r2SCAN predicts that interstitial C in monoclinic ZrO2 (space group P21/c) (net spin 1 μB at charge -1 and 0 μB at charge -2, in a metastable form at charge -2) (remark: one charge is never the lowest (negative U); the host also self-traps holes; such barriers missed their lab check, and real ones can be far lower) has a hole capture barrier E$_b$ (classical, CCD, initial charge state q = -2) of 1.04 eV and a Marcus barrier for hole capture in charge state -2 of 0.80 eV.

r2SCAN predicts that Bi impurity at the Σ7 (321)[-111] symmetric tilt grain boundary of face-centered cubic Cu (one solute atom per 0.96 nm²) (remark: only its sign was checked against measurements) has a Rice-Wang ΔW$_{sep}$ per solute, most favorable free-surface site on either side of the fracture (< 0 embrittling) of -2.03 eV and a W$_{sep}$(segregated) − W$_{sep}$(clean), solute at the lowest-energy site on either fracture surface of -0.34 J/m².

PBEsol gives one Hf adatom at the A step of Ru(0001), the step with a square microfacet a nearest-neighbor Ru distance at the step foot of 2.56 Å, a net Bader charge at the bottom of the step of 1.21 e and an absolute Hirshfeld spin moment at the foot of the step of 0.00 μB.

rev-vdW-DF2 predicts that 4L GaSe (AbbA BccB CaaC BccB stacking) (sites lettered from the bottom, anions in capitals) (remark: not checked against measurements) has a ΔV (electrostatic potential averaged over atomic sites, layer 2 − layer 1, counted from the bottom) of -12.4 mV, a ΔV (electrostatic potential averaged over atomic sites, layer 3 − layer 2, counted from the bottom) of -25.1 mV and a ΔV (electrostatic potential averaged over atomic sites, layer 4 − layer 3, counted from the bottom) of 13.7 mV.

LAK on r2SCAN geometries predicts that a Zn atom (with a share of the trapped electrons; neighbours O at 1.98, 2.00 and 2.01 Å; nearest metal In at 2.58 Å; 1.82 Å from the defect) at an O vacancy (charge 0; the missing O was bonded to 2 In and 2 Zn; nearest metals In at 1.8 Å, Zn at 1.8 Å, Zn at 2.5 Å, In at 2.7 Å and Zn at 3.1 Å) in amorphous In-Zn oxide (In:Zn = 1:2) (remark: such values missed their lab check; a learned potential made the glass) has a ⁶⁷Zn C_Q of -11.9 MHz and an electric field gradient asymmetry parameter of 0.88.

harmonic transition-state theory on r2SCAN+rVV10//rev-vdW-DF2 predicts that CHCCHCHCHCC* → CCCHCHCHCC* + H* on Rh(100) (remark: the same calculation in rev-vdW-DF2 missed its lab check on barriers) has a log10 k$_{fwd}$ (s⁻¹) at 200 °C of 5.1, a log10 k$_{fwd}$ (s⁻¹) at 300 °C of 6.5, a log10 k$_{fwd}$ (s⁻¹) at 400 °C of 7.6 and a log10 of the reverse rate constant in s⁻¹ at 300 °C, per site at unit coverages of 6.7.

optB86b-vdW on r2SCAN geometries predicts that vacancy-assisted palladium migration in cubic HfC (space group Fm-3m) (on C's site, paired with a vacancy of C) (remark: not checked against measurements; activation energies built on it missed their lab check) has an E$_m$ (3D) of 3.61 eV and a peak energy of the highest impurity–vacancy exchange step, measured from the most strongly bound impurity–vacancy pair of 1.90 eV.

DD-PBE0 on HSE06 geometries predicts that a Co$_{Si}$ center in orthorhombic Si$_2$N$_2$O (space group Cmc2$_1$) (charge -2, spin 3/2, about C1 symmetry, nucleus: Si with 1 O at 1.64 Å and 3 N at 1.64 to 1.74 Å, 2.98 Å from the atom with the most spin) (remark: the isotropic part lacks core polarization) has an isotropic hyperfine constant a(²⁹Si) of -0.83 MHz and a ²⁹Si anisotropic HFCC A$_{aniso}$ (A∥ = A$_{iso}$ + 2A_aniso) of -0.52 MHz.